First-principles data

* gaseous Al(CH2SiH2CH2SiH2CH3)(CH3)2: ωB97X-D3(BJ) molecular dipole moment 1.85 D
* a-SiO2 with an OH site density of 4.1 sites/nm², reaction O-H* + Mo(NMe2)4 → O-Mo(NMe2)3* + HNMe2 (Mo(NMe2)4 = tetrakis(dimethylamido)molybdenum), surface cell area 1.45 nm², p = 10 Pa: transition-state theory on rev-vdW-DF2//r2SCAN+rVV10 (remark: this method missed its lab check on sticking probabilities; a structure isn't fully relaxed; an upper limit; no saddle was found; one patch of a glass that a learned potential made; the slab has a lower form) lg(r_net / s⁻¹) per site, competing pathways excluded, T = 150 °C 4.2, lg(r_net / s⁻¹) per site, competing pathways excluded, T = 250 °C 4.1, lg(r_net / s⁻¹) per site, competing pathways excluded, T = 350 °C 4.1, lg(r_net / s⁻¹) per site, competing pathways excluded, T = 450 °C 4.0
* H/Si(100)-(2×1) at one H per dimer atom, reaction Si-H* + HfCp(NMe2)3 → Si-NMe2* + HfH(C5H5)(NMe2)2 (HfCp(NMe2)3 = (cyclopentadienyl)tris(dimethylamido)hafnium), A = 1.18 nm² per cell: r2SCAN+rVV10 (remark: this method missed its lab check on barriers; a lower path may exist) surface reaction barrier starting from the adsorbed state 1.09 eV, TS energy relative to separated reactants 0.43 eV
* gas-phase EI fragmentation C6F12O + e⁻ → [CF3CFC(O)CF2CF3]⁺ (rearrangement ion) + CF3 + 2e⁻, parent molecule: perfluoro(2-methyl-3-pentanone): r2SCAN-D4//ωB97X-D3(BJ) thermochemical threshold Eth(0 K) 12.67 eV
* cleavage of the Si–Br bond in SiH(SiH3)2–Br (a cluster model of halogen-etched silicon) by HF in aqueous solution, adduct-free direct pathway, 1 M etchant, 3 added explicit waters: LC-ωPBE-D3(BJ)/SMD//B3LYP-D4 (remark: this method missed its lab check) Gibbs energy change ΔG for forming the prereaction complex from the separated reactants at 25 °C 31.5 kJ mol⁻¹, Gibbs free energy of the product complex relative to the separated reactants at 25 °C -12.2 kJ mol⁻¹
* O vacancy near the interface of SiO2 on Si-strained Si0.75Ge0.25(001), 0.2 Å inside the Si0.75Ge0.25 layer from interface no. 2, 2-fold Si coordination: HISS (remark: one site in one model; shallow levels aren't counted) defect charge q stable over the whole Si0.75Ge0.25 bandgap 0.00 e
* cation-codoped polar orthorhombic Hf0.5Zr0.5O2 containing Al (3.12% of cation sites) and Ta (3.12% of cation sites), fully relaxed, single Hf15Zr15AlTaO64 SQS: HSE tr(ε^S)/3 (static, relative) 23.3, ε11^S (static, a = long axis) 19.7, clamped static relative permittivity along b 25.4, κ along the polar axis c (static, fixed strain) 24.9
* cubic ZrN in Fm-3m, freestanding 1.37-nm-thick (100)-oriented thin film, 6-atomic-layer film with current flowing along [011] at 300 K: PBEsol on rescaled r2SCAN geometries (remark: not checked against measurements) Sharvin conductance per unit width with EF shifted by -0.2 eV 16.6 G₀/nm, Sharvin conductance per unit width with EF shifted by -0.1 eV 16.5 G₀/nm, Sharvin conductance per unit width with EF shifted by +0.1 eV 16.9 G₀/nm, Sharvin conductance per unit width with EF shifted by +0.2 eV 17.9 G₀/nm
* Mo((CH3)3CN) adsorbed on Mo(110): rev-vdW-DF2 (remark: a bond is so stretched that an adsorbate may be little more than its pieces; a ligand is bound by another atom than usual) nearest-neighbour distance from adsorbate Mo to surface Mo 2.38 Å, minimum bond length from adsorbed-species nitrogen to surface molybdenum 2.09 Å, d_max(C-C) within the adsorbate 1.54 Å, C–N bond length in the adsorbate 1.49 Å
* reaction In(OH)2(H2O)-AsH2 + CH3COOH (aq, In-As cleavage, InAs cluster model), with 3 extra explicit water molecules and 1 M etchant, route where the new group first attaches to the metal: ωB97M-V/SMD//B3LYP-D4 (remark: this method missed its lab check; the vibrations don't confirm a saddle; includes the metal's uptake of water; the metal may hold too few waters) Eel(TS4, In–As cleavage) − Eel(separated reactants) -41.6 kJ mol⁻¹
* am-InGaZnO4, O atom (bonded to 2 In and 1 Ga; to 2 In and 2 Ga without the defect; 3.30 Å from the defect) at an O vacancy holding two H (charge 0; as two H on metals; the missing O was bonded to 1 Ga and 3 Zn; nearest metals Zn at 1.7 Å, Zn at 1.9 Å, Zn at 2.5 Å, Ga at 3.1 Å and In at 3.4 Å): LAK on r2SCAN geometries (remark: such values missed their lab check; a learned potential made the glass) ¹⁷O quadrupole coupling C_Q (eQV_zz/h) 4.22 MHz
* c-[C(O)CH2CHCHCHCHCHCH]* + O* → c-[C(O)CHCHCHCHCHCHCH]* + OH* on Cu(111): optB88-vdW//rev-vdW-DF2 (remark: not checked against measurements) reaction energy with each species adsorbed separately -0.34 eV
* (10-10)-plane 180° domain wall of wz-Al0.417In0.583N, zigzag IDB* wall, 1 random configuration, cell size 216 sites: PBEsol on r2SCAN+rVV10 geometries (remark: not checked against measurements) domain wall energy 240 mJ/m²
* decomposition of chemisorbed or physisorbed CH3CH to surface-bound CH3C and H on Ni/Si-terminated NiSi(111): rev-vdW-DF2 (remark: this method missed its lab check) transition-state energy relative to the adsorbed reactant 1.15 eV
* dissociative electron capture by gaseous SiF(OH)2 to give Si(OH)2 + F⁻: PBE0-D3(BJ)//ωB97X-D3(BJ) (remark: not checked against measurements) thermochemical threshold Eth(0 K) 1.34 eV
* oxygen vacancy near the Si4O5N2/Si(001) interface, 4.7 Å into the amorphous Si4O5N2 from interface 1, total charge 0, reaction: among the atoms of Si-Si + H2, a step that breaks H-H and forms Si-H and Si-H: HSE06 + transition-state theory with a kT/h prefactor (remark: one path at one site in one model; a more direct path may be much lower; may include a change elsewhere in the stack; not checked against measurements) log10(k_forward [s⁻¹]), ZPE included, at 125 °C -1.7, log10(k_forward [s⁻¹]), ZPE included, at 400 °C 4.5, common logarithm of the zero-point-corrected back-reaction rate in s⁻¹ at 125 °C -34.9, common logarithm of the zero-point-corrected back-reaction rate in s⁻¹ at 400 °C -15.1
* slab of Ge(111) whose top-layer atoms are each capped with one H, etch step (*Ge)3GeH + HF(g) + H2O(g) → (*Ge)2GeHF + *GeH + H2O(g) (HF breaking the Ge-Ge back bond, with H2O as the proton's relay), simulation cell of 1.25 nm²: HSE06-D3(BJ)//r2SCAN+rVV10 (remark: its k-points omit Γ, so the gap may be too wide) slab LUMO energy vs. vacuum after reaction, with any gas-phase product removed -3.24 eV
* amorphous In-Ga-Zn oxide (In:Ga:Zn = 1:3:6), O atom (neighbours Ga at 1.88 Å (which has 3 O), Zn at 2.00 Å (4 O), Zn at 2.07 Å (5 O), Zn at 2.16 Å (4 O); 3.02 Å from the defect) at an O vacancy (charge +1; the missing O was bonded to 2 Ga and 1 Zn; nearest metals Ga at 1.7 Å, Ga at 1.8 Å, Zn at 2.6 Å, Zn at 3.2 Å and Ga at 3.3 Å): HSE06 on r2SCAN geometries (remark: a learned potential made the glass; this form is never the stable one in HSE06) Ns↑ − Ns↓ in the atom's PAW sphere 0.003 electrons, p-orbital spin population in the atom's PAW sphere 0.055 electrons
* bare AlN(10-10) surface, surface Al atom (bonded to 3 N, and to S of the adsorbate; 0.1 Å below the adsorbate-free surface's top heavy atom) beside intact adsorbed EtSH, surface coverage 1.08 nm⁻²: r2SCAN+rVV10 (remark: at best metastable, as a reacted form is lower) minimum Al–N bond length 1.79 Å, length of the longest aluminum–nitrogen bond 1.87 Å, surface–adsorbate Al–S bond length 2.43 Å
* a single Cu adatom at a B step (with a triangular microfacet) of Au(111): transition-state theory on r2SCAN+rVV10 (remark: this method missed its lab check on barriers) edge-diffusion jump rate per path along the base of the step at 25 °C 1.1e+08 s⁻¹, edge-diffusion jump rate per path along the base of the step at 100 °C 7.9e+08 s⁻¹, edge-diffusion jump rate per path along the base of the step at 250 °C 7.7e+09 s⁻¹, edge-diffusion jump rate per path along the base of the step at 400 °C 2.7e+10 s⁻¹
* amorphous oxide with a metal composition of In:Ga:Zn = 1:4:1, Ga atom (neighbours O at 1.90, 1.93, 1.93, 1.98 and 2.02 Å; nearest metal Ga at 2.97 Å; 3.43 Å from the defect) at interstitial H (charge 0; as H on metal; nearest metals Zn at 2.0 Å, Ga at 2.1 Å, Ga at 2.6 Å, Ga at 2.9 Å and Ga at 3.2 Å): HSE06 on r2SCAN geometries (remark: a learned potential made the glass; this form is never the stable one in HSE06) Ns↑ − Ns↓ in the atom's PAW sphere -0.001 electrons, p-orbital spin population in the atom's PAW sphere -0.001 electrons, spin-up minus spin-down d occupation in the atom's PAW sphere 0.000 electrons
* theta-Al2O3 in C2/m, N_O, most stable geometry for each charge state: DD-r2SCAN (remark: not checked against measurements) defect relaxation volume for q = 0 2.6 Å^3
* cubic InMgLi2 in Fm-3m, cell and coordinates from the r²SCAN meta-GGA: LAK areal ballistic conductance for transport normal to the (001) plane 0.619 ×10¹⁵ S/m², areal ballistic conductance for transport normal to the (110) plane 0.642 ×10¹⁵ S/m², areal ballistic conductance for transport normal to the (111) plane 0.668 ×10¹⁵ S/m²
* initially bare anatase TiO2(101), after replacing 5.2 O per nm² by 2 F each, reaction O(surface) + 2 HF(g) → 2 F(surface) + H2O(g), 1.16 nm² cell: RPBE//r2SCAN+rVV10 (remark: not checked against measurements) ΔEr averaged over coverage from 0 to this value -1.05 eV, avg. reaction energy, initial coverage 3.4 nm⁻², final coverage as stated -1.04 eV